DFT results

crystal; system; functional; result
α-Al2O3; Hf-on-Al substitution adjacent to a missing Al atom (Hf_Al–v_Al), 0 charge state, S = 1, near-C1 symmetry; DD-PBE0 on HSE06 geometries; "net spin on all the Al atoms -0.03 electrons; net spin on all the Hf atoms 0.00 electrons; net spin on all the O atoms 2.03 electrons"
wurtzite GaN; Al-on-Ga substitution adjacent to a Fe-on-Ga substitution (Al_Ga–Fe_Ga), 0 charge state, S = 5/2, symmetry close to C1; DD-PBE0 on HSE06 geometries; "net spin on all the Al atoms 0.01 electrons; net spin on all the Fe atoms 4.07 electrons; net spin on all the Ga atoms 0.11 electrons; net spin on all the N atoms 0.81 electrons"